Simulation summary

Within r2SCAN+rVV10, a surface F atom (bonded to Hf, and to Al of the adsorbate; 0.1 Å above the adsorbate-free surface's top heavy atom; one of 2 alike) beside reacted AlMe3 (split into CH3Al (on F) and C2H6 (with no bond to the surface)) on fluorinated monoclinic HfO2(-111) with a surface F density of 18.3 × 10¹⁴ cm⁻² (areal coverage of 0.76 per square nanometer) (remark: the surface is metastable, as it has a lower form; other products may be lower) is found to have a fluorine–hafnium bond length of 2.16 angstrom and a d(F–Al_ads) of 1.75 angstrom.